Simulation summary

Within HSE06 hybrid DFT, zircon-type ScPO4 (I41/amd) is found to have an ε∞ of 3.33, a lowest optical phonon frequency at Γ of 134 cm⁻¹ and a wavenumber of the highest vibrational mode at the Brillouin zone center with TO–LO splitting of 1223 cm⁻¹.
YB7O12 (P-3) was studied in r2SCAN meta-GGA, where its ε∞ equals 2.57, its lowest optical phonon frequency at Γ equals 23 cm⁻¹ and its wavenumber of the highest vibrational mode at the Brillouin zone center with TO–LO splitting equals 1588 cm⁻¹.
In experiments on As2Se3 (phase not stated), the electronic permittivity is 10.5 (along a, 300 K). monoclinic arsenic(III) selenide was studied in r2SCAN meta-GGA, where its ε∞ equals 9.06.
MgGeO3 (Pbca) was studied in r2SCAN meta-GGA, where its ε∞ equals 3.09, its wavenumber of the softest optical phonon equals 59 cm⁻¹, its wavenumber of the highest vibrational mode at the Brillouin zone center with TO–LO splitting equals 921 cm⁻¹ and its 1/ε∞ − 1/ε_0 equals 0.195.
Cs8Hf4SbF21 (P3m1) was studied in r2SCAN meta-GGA, where its ε∞ equals 2.77, its wavenumber of the softest optical phonon equals 13 cm⁻¹, its wavenumber of the highest vibrational mode at the Brillouin zone center with TO–LO splitting equals 576 cm⁻¹, its refractive index for light polarised along the slowest principal axis equals 1.85 and its largest principal value of Z*(Hf) equals 10.05 e.
monoclinic SmZrF7 (#14) was studied in r2SCAN meta-GGA, where its ε∞ equals 2.25, its wavenumber of the softest optical phonon equals 53 cm⁻¹, its wavenumber of the highest vibrational mode at the Brillouin zone center with TO–LO splitting equals 633 cm⁻¹, its refractive index for light polarised along the slowest principal axis equals 1.50 and its largest principal value of Z*(Zr) equals 4.90 e.
Within r2SCAN meta-GGA, hexagonal Zr2N2Se (#194) is found to have an ε∞ of 9.35.
orthorhombic trifluoroarsine (#33) was studied in r2SCAN meta-GGA, where its ε∞ equals 2.15, its lowest optical phonon frequency at Γ equals 28 cm⁻¹, its wavenumber of the highest vibrational mode at the Brillouin zone center with TO–LO splitting equals 709 cm⁻¹ and its mean wavenumber of the polar vibrational modes equals 112 cm⁻¹.
Na3Al3(BO3)4 (I-43d) was studied in r2SCAN meta-GGA, where its ε∞ equals 2.31, its wavenumber of the softest optical phonon equals -67 cm⁻¹ and its wavenumber of the highest vibrational mode at the Brillouin zone center with TO–LO splitting equals 1412 cm⁻¹.
Within r2SCAN meta-GGA, rhombohedral CdAlSbTe (#160) is found to have an ε∞ of 9.03, a lowest optical phonon frequency at Γ of 39 cm⁻¹ and a wavenumber of the highest vibrational mode at the Brillouin zone center with TO–LO splitting of 318 cm⁻¹.
rhombohedral Y2TeF4 (#166) was studied in r2SCAN meta-GGA, where its ε∞ equals 4.82, its wavenumber of the softest optical phonon equals 94 cm⁻¹ and its wavenumber of the highest vibrational mode at the Brillouin zone center with TO–LO splitting equals 465 cm⁻¹.
Within r2SCAN meta-GGA, monoclinic RbLiSiO3 (#9) is found to have an ε∞ of 2.55, a lowest optical phonon frequency at Γ of 57 cm⁻¹, a wavenumber of the highest vibrational mode at the Brillouin zone center with TO–LO splitting of 1104 cm⁻¹ and a mean wavenumber of the polar vibrational modes of 146 cm⁻¹.
Within r2SCAN meta-GGA, tetragonal CdBeSiO4 (#82) is found to have an ε∞ of 3.08, a lowest optical phonon frequency at Γ of 115 cm⁻¹ and a wavenumber of the highest vibrational mode at the Brillouin zone center with TO–LO splitting of 1055 cm⁻¹.
cubic Be4O(SO4)3 (#219) was studied in r2SCAN meta-GGA, where its ε∞ equals 2.01.
Within r2SCAN meta-GGA, tetragonal NaAg2Cl3 (#139) is found to have an ε∞ of 3.76, a wavenumber of the softest optical phonon of 31 cm⁻¹, a wavenumber of the highest vibrational mode at the Brillouin zone center with TO–LO splitting of 221 cm⁻¹ and a frequency of Ag vibrating in phase with its periodic images of 68 cm⁻¹.
Within r2SCAN meta-GGA, tetragonal LaBiO2Te (#141) is found to have an ε∞ of 8.25.
orthorhombic barium zinc fluoride (#36) was studied in r2SCAN meta-GGA, where its ε∞ equals 2.41, its lowest optical phonon frequency at Γ equals 53 cm⁻¹ and its wavenumber of the highest vibrational mode at the Brillouin zone center with TO–LO splitting equals 499 cm⁻¹.
monoclinic VO2(ClO2) (#5) was studied in r2SCAN meta-GGA, where its ε∞ equals 4.43, its lowest optical phonon frequency at Γ equals 52 cm⁻¹, its wavenumber of the highest vibrational mode at the Brillouin zone center with TO–LO splitting equals 1046 cm⁻¹, its total width of the hyperbolic bands equals 728 cm⁻¹ and its lowest polar phonon frequency equals 52 cm⁻¹.
monoclinic Tm3ScTe6 (#12) was studied in r2SCAN meta-GGA, where its ε∞ equals 8.78, its wavenumber of the softest optical phonon equals 57 cm⁻¹, its wavenumber of the highest vibrational mode at the Brillouin zone center with TO–LO splitting equals 223 cm⁻¹, its refractive index for light polarised along the slowest principal axis equals 3.06 and its largest principal value of Z*(Sc) equals 5.29 e.
orthorhombic TlPb2SbTe4 (#65) was studied in r2SCAN meta-GGA, where its ε∞ equals 26.86.
Within r2SCAN meta-GGA, monoclinic Tl3Ag2BiTe4 (#12) is found to have an ε∞ of 16.65.
Within GGA-PBEsol, monoclinic Sb2SiO5 (#15) is found to have an ε∞ of 3.81, a lowest optical phonon frequency at Γ of 25 cm⁻¹, a wavenumber of the highest vibrational mode at the Brillouin zone center with TO–LO splitting of 1061 cm⁻¹ and a mean wavenumber of the polar vibrational modes of 103 cm⁻¹.
Within r2SCAN meta-GGA, monoclinic TiPN3 (#9) is found to have an ε∞ of 5.45, a lowest optical phonon frequency at Γ of 199 cm⁻¹ and a wavenumber of the highest vibrational mode at the Brillouin zone center with TO–LO splitting of 1165 cm⁻¹.
Within r2SCAN meta-GGA, CIPS (copper indium phosphorus sulfide) (#9) is found to have an ε∞ of 6.44.